Calculated properties

According to r2SCAN+U, YCr(PO$_{4}$)$_{2}$ in P$\bar{3}$m1 has a K/G of 2.20, a longitudinal sound velocity of 7.41 km s⁻¹, a transverse speed of sound of 3.94 km s⁻¹, a Debye-averaged speed of sound of 4.40 km s⁻¹, a Debye temp. of 575 K and a theoretical minimum κ$_{L}$ of 1.6 W m⁻¹ K⁻¹.
According to r²SCAN, LuPb$_{3}$ in Pm$\bar{3}$m has a free-carrier plasma frequency of 7.15 eV, an rms Fermi velocity ⟨v_F²⟩^(1/2) of 9.83 ×10⁵ m/s and a product of electrical resistivity ρ and carrier mean free path λ of 10.1 ×10⁻¹⁶ Ω m².
At the r2SCAN+rVV10 level, La$_{2}$ZrTe$_{5}$ in Pnma shows an electron effective mass for density of states calculations of 0.86 m_e, an effective density of states in the conduction band at room temperature of 2e+19 cm^-3, a gap to the next-higher conduction band of 0.13 eV, an effective mass of a hole (m*$_{h}$) of 0.41 m_e, a density-of-states mass m$_{d}$* for holes of 0.41 m_e and a 300 K effective density of valence-band states N$_{V}$ of 6.6e+18 cm^-3.
At the r2SCAN+U+rVV10 level, ScVO2Br2 in Pmm2 shows a maximum local spin magnetic moment μ$_{spin}$ within a sphere of 1.56 Bohr magnetons.